[r2SCAN+rVV10] SnSi3Te4 [R3m]: lattice thermal conductivity κa at 300 K from r2SCAN BTE calculations = 2.42 W/m-K, b-axis lattice thermal conductivity at 300 K from the Boltzmann transport equation with r2SCAN = 2.42 W/m-K, κL along c at 300 K (r2SCAN-BTE) = 2.08 W/m-K, Λ at κ_cum/κL = 0.5 (r2SCAN phonon BTE, 300 K) = 13.2 nm, directionally averaged lattice thermal conductivity κl at 300 K for a monoisotopic composition (Peierls–Boltzmann equation, r2SCAN) = 2.33 W/m-K, four-phonon contribution to the total scattering rate of heat-carrying phonons at 300 K (BTE, r2SCAN) = 9.7 %
[DFT (r2SCAN)] Y3GaO6 [Cmc2_1, No. 36]: lattice thermal conductivity κa at 300 K from r2SCAN BTE calculations = 5.56 W/m-K, b-axis lattice thermal conductivity at 300 K from the Boltzmann transport equation with r2SCAN = 4.31 W/m-K, κL along c at 300 K (r2SCAN-BTE) = 7.23 W/m-K, Λ at κ_cum/κL = 0.5 (r2SCAN phonon BTE, 300 K) = 45.8 nm, directionally averaged lattice thermal conductivity κl at 300 K for a monoisotopic composition (Peierls–Boltzmann equation, r2SCAN) = 5.71 W/m-K, four-phonon contribution to the total scattering rate of heat-carrying phonons at 300 K (BTE, r2SCAN) = 5.1 %
[DFT (r2SCAN)] Gd5Te7 [C2/m, No. 12] (remark: without scattering by electrons or spins; metallic, and in good metals electrons carry most of the heat; the lattice part leaves out scattering by electrons, so may be too high): lattice thermal conductivity κa at 300 K from r2SCAN BTE calculations = 1.28 W/m-K, b-axis lattice thermal conductivity at 300 K from the Boltzmann transport equation with r2SCAN = 1.75 W/m-K, κL along c at 300 K (r2SCAN-BTE) = 1.10 W/m-K, directionally averaged lattice thermal conductivity κl at 300 K for a monoisotopic composition (Peierls–Boltzmann equation, r2SCAN) = 1.36 W/m-K, κL along the highest-κ direction at 300 K (r2SCAN, BTE) = 1.75 W/m-K
[r2SCAN+rVV10] Mg2Cd3TeS4 [I-4m2, No. 119]: lattice thermal conductivity κa at 300 K from r2SCAN BTE calculations = 5.04 W/m-K, b-axis lattice thermal conductivity at 300 K from the Boltzmann transport equation with r2SCAN = 5.04 W/m-K, κL along c at 300 K (r2SCAN-BTE) = 1.84 W/m-K, Λ at κ_cum/κL = 0.5 (r2SCAN phonon BTE, 300 K) = 29.1 nm, directionally averaged lattice thermal conductivity κl at 300 K for a monoisotopic composition (Peierls–Boltzmann equation, r2SCAN) = 4.07 W/m-K, four-phonon contribution to the total scattering rate of heat-carrying phonons at 300 K (BTE, r2SCAN) = 20.7 %
[DFT (r2SCAN)] Cu2CdGeTe2S2 [C2, No. 5]: lattice thermal conductivity κa at 300 K from r2SCAN BTE calculations = 3.75 W/m-K, b-axis lattice thermal conductivity at 300 K from the Boltzmann transport equation with r2SCAN = 3.84 W/m-K, κL along c at 300 K (r2SCAN-BTE) = 3.82 W/m-K, Λ at κ_cum/κL = 0.5 (r2SCAN phonon BTE, 300 K) = 119.8 nm, directionally averaged lattice thermal conductivity κl at 300 K for a monoisotopic composition (Peierls–Boltzmann equation, r2SCAN) = 3.78 W/m-K, four-phonon contribution to the total scattering rate of heat-carrying phonons at 300 K (BTE, r2SCAN) = 13.2 %
[DFT (r2SCAN)] wurtzite-derived Mg2PN3: lattice thermal conductivity κa at 300 K from r2SCAN BTE calculations = 22.15 W/m-K, b-axis lattice thermal conductivity at 300 K from the Boltzmann transport equation with r2SCAN = 28.21 W/m-K, κL along c at 300 K (r2SCAN-BTE) = 30.62 W/m-K, Λ at κ_cum/κL = 0.5 (r2SCAN phonon BTE, 300 K) = 95.2 nm, directionally averaged lattice thermal conductivity κl at 300 K for a monoisotopic composition (Peierls–Boltzmann equation, r2SCAN) = 27.68 W/m-K, four-phonon contribution to the total scattering rate of heat-carrying phonons at 300 K (BTE, r2SCAN) = 7.9 %
[DFT (r2SCAN)] Zr3AuO [Cmcm, No. 63] (remark: without scattering by electrons; metallic, and in good metals electrons carry most of the heat; the lattice part leaves out scattering by electrons, so may be too high): lattice thermal conductivity κa at 300 K from r2SCAN BTE calculations = 5.30 W/m-K, b-axis lattice thermal conductivity at 300 K from the Boltzmann transport equation with r2SCAN = 3.55 W/m-K, κL along c at 300 K (r2SCAN-BTE) = 4.12 W/m-K, directionally averaged lattice thermal conductivity κl at 300 K for a monoisotopic composition (Peierls–Boltzmann equation, r2SCAN) = 4.37 W/m-K, κL along the highest-κ direction at 300 K (r2SCAN, BTE) = 5.30 W/m-K
[DFT (r2SCAN)] Zn2InGaO5 [P63/mmc]: lattice thermal conductivity κa at 300 K from r2SCAN BTE calculations = 27.35 W/m-K, b-axis lattice thermal conductivity at 300 K from the Boltzmann transport equation with r2SCAN = 27.35 W/m-K, κL along c at 300 K (r2SCAN-BTE) = 15.14 W/m-K, Λ at κ_cum/κL = 0.5 (r2SCAN phonon BTE, 300 K) = 116.1 nm, directionally averaged lattice thermal conductivity κl at 300 K for a monoisotopic composition (Peierls–Boltzmann equation, r2SCAN) = 24.10 W/m-K, four-phonon contribution to the total scattering rate of heat-carrying phonons at 300 K (BTE, r2SCAN) = 6.6 %